First-principles data

Within DFT-PBE, pyrite-type TiO2 (Pa-3, cubic) (external pressure of 8 GPa) is found to have a unit-cell edge length a of 4.848 Å, a mass density of 4.655 g/cc, an avg. NN distance rNN of 1.981 Å and an average Ti-site bond length (6 nearest neighbors) of 1.981 Å. As measured, TiO2 (rutile, P42/mnm) at ambient pressure has a density of 4.25 g/cm³ (from X-ray cell).
Within WC, Hg3Zn3SeTe5 (P3m1) (+1.5% biaxial strain in the (0001) plane, other dimensions held) (remark: doubtful: the gap is so narrow that the bands may be crossed or inverted) is found to have a computed Eg (direct) of 0.140 eV.
A two-dimensional (2D) nanosheet of BN (ε_biax = +2% in plane) was studied in GFN1-xTB (tight binding), where its computed Eg (direct) equals 4.048 eV.
Within mBJ, Ca3NAs (Pnma, orthorhombic) ((010) plane strained biaxially by +0.5%) is found to have a computed band gap of 1.62 eV.
Within PBE+D3(BJ), Cd2SeTe (P-4m2) is found to have a lowest zone-center optical phonon frequency (negative if imaginary) of 32.75 cm-1.
SiO2 (I41/amd, tetragonal) was studied in PBE+D3(BJ), where its energy relative to the P6222 phase equals 144.9 meV per atom.
TaRu3 (Pm-3m, cubic) was studied in PW91, where its elastic stiffness coefficient c44 equals 173.7 GPa, its Hill-averaged Poisson ratio equals 0.303, its vL (polycrystal) equals 5.841 km s⁻¹, its transverse acoustic velocity vT in polycrystalline form equals 3.106 km s⁻¹ and its θD^el equals 419.9 K.
Within BLYP, hexagonal WC (P-6m2) (at 12 GPa) is found to have a density of electronic states g(E) within roughly 0.2 eV on either side of the Fermi level of 0.154 states/eV per atom, an avg. Fermi velocity vF of 5.276 10⁵ m/s, a direction-averaged Drude plasma frequency of 3.289 eV, a Drude ħω_p (ab-plane component) of 3.360 eV, an unscreened plasma frequency along c of 3.143 eV and a ⟨ρλ⟩ (orientational average) of 24.73 10⁻¹⁶ Ω m².
Al4SeS3 (P-3m1, trigonal) (ordering with P-3m1 symmetry, 17% of pairs unlike) was studied in DFT-r2SCAN (remark: doubtful: it includes the strain energy of another functional's geometry), where its formation energy per atom equals -0.97 eV atom⁻¹.
Gd2WBC (P42/mnm, tetragonal) was studied in PBE+U, where its formation energy per atom equals -0.23 eV atom⁻¹.
MnBr2 (C2/m, monoclinic) (external pressure of 0.5 GPa) was studied in rev-vdW-DF2, where its unit-cell edge length a equals 6.594 Å, its unit-cell edge length b equals 3.806 Å, its c-axis length equals 6.124 Å, its mass density equals 4.641 g/cc, its avg. NN distance rNN equals 2.666 Å and its smallest first-neighbour distance of bromine equals 2.666 Å. In experiments on MnBr2 (CdI2 type, P-3m1) at ambient pressure, the density is 4.385 g/cm³ (298 K, pycnometry in toluene).
zinc-blende InP (F-43m) (+1.2% shear strain between [110] and [001]) was studied in DFT-r2SCAN, where its strain energy per atom equals 0.531 meV per atom and its shear stress τ equals 0.550 GPa.
A two-dimensional (2D) nanosheet of Sb2SeTe2 (ε_biax = +1% in plane) was studied in PET-MAD-S 1.6+D3(BJ) (machine-learned potential) (remark: without LO-TO splitting), where its highest Γ-point phonon frequency equals 190 cm-1.
Within HSE06@PBE, RbLaSn2O6 (P4/mmm, tetragonal) is found to have a computed Eg (direct) of 3.510 eV.
GaAl2PN4 (Pmm2, orthorhombic) (in the GaAl2BN4 lattice) was studied in vdW-DF-C09, where its density of electronic states g(E) within roughly 0.2 eV on either side of the Fermi level equals 0.212 states/eV per atom.
InGaAlP3 (P3m1, trigonal) was studied in DFT-PBE, where its unit-cell edge length a equals 3.998 Å, its c-axis length equals 9.810 Å, its mass density equals 3.722 g/cc, its avg. NN distance rNN equals 2.407 Å, its smallest first-neighbour distance of phosphorus equals 2.374 Å and its largest P–ligand distance in the first coordination shell equals 2.577 Å.
Sc3In3GaN7 (R3m, rhombohedral) was studied in DFT-PBEsol, where its me* equals 0.32 m_e.
Mg2Ti3O8 (P63mc, hexagonal) ([0001] axis strained uniaxially by -0.75%) was studied in rigid-ion Morse (force field), where its strain energy per atom equals 0.290 meV per atom and its σ_uniaxial (tensile > 0) equals -1.109 GPa.
Within PET-OMAD-S (machine-learned potential), Ta3Si (P42/n) (+1.6% uniaxial strain along [001], other dimensions held) is found to have a strain energy per atom of 3.752 meV per atom and a σ_uniaxial (tensile > 0) of 4.444 GPa.
Within HSE06@PBE, B6N5P (Cm, monoclinic) ((001) in-plane biaxial strain of +2.4%, no out-of-plane cell relaxation) is found to have a computed Eg (direct) of 3.172 eV.
InTaO4 (Cmmm, orthorhombic) ((100) plane strained biaxially by -1%) was studied in PBE0@PBE, where its computed band gap equals 5.01 eV.
Zn6Te5Se (P31m, trigonal) was studied in DFT-PBEsol, where its harmonic average of the effective mass of holes over crystal directions equals 0.223 m_e.
Within PBE+D3(BJ), CdCl2 (R-3m, rhombohedral) ((0001) in-plane biaxial strain of +2%, no out-of-plane cell relaxation) is found to have an avg. NN distance rNN of 2.671 Å, a smallest first-neighbour distance of cadmium of 2.671 Å and a largest Cd–ligand distance in the first coordination shell of 2.671 Å.
Within DFT-PBE, GaAl4PAs4 (R3m, rhombohedral) ((0001) plane strained biaxially by +2%) (remark: doubtful) is found to have a one-third of the trace of the high-frequency dielectric tensor of 10.24 and a n_avg (long-wavelength limit, mean over directions) of 3.201.
Within rVV10, NiPS3 (C2/m, monoclinic) ((001) plane strained biaxially by +0.75%) is found to have an atomic volume of 19.1 A^3/atom.
Within DFT-PBE, In2GaScN4 (Cm, monoclinic) is found to have a computed band gap of 0.90 eV.
rock-salt MgO was studied in DFT-r2SCAN, where its computed Eg (direct) equals 5.728 eV. Experiment gives it a band gap of 8.0 eV (NaCl type).
BaAg2ZrTe4 (Cmm2, orthorhombic) ([100] axis strained uniaxially by +3%) was studied in DFT-PBEsol, where its computed band gap equals 1.19 eV.
RuPdSi2 (P21, monoclinic) was studied in PET-OMat-S (machine-learned potential), where its atomic volume equals 13.5 A^3/atom.
Within PET-OMAD-S (machine-learned potential), wurtzite CdO is found to have an elastic stiffness coefficient c44 of 14.07 GPa, a Hill-averaged Poisson ratio of 0.439, a vL (polycrystal) of 4.254 km s⁻¹, a transverse acoustic velocity vT in polycrystalline form of 1.406 km s⁻¹ and a θD^el of 188.3 K. As measured, CdO (Fm-3m) has a Debye temperature of 450 K.
InGa4P5 (R3m, rhombohedral) was studied in PET-OMat-S (machine-learned potential), where its formation energy per atom equals -0.36 eV atom⁻¹.
Si2N2O (Cmc21, orthorhombic) ([100] axis strained uniaxially by +2%) was studied in DFT-PBE, where its computed band gap equals 4.73 eV.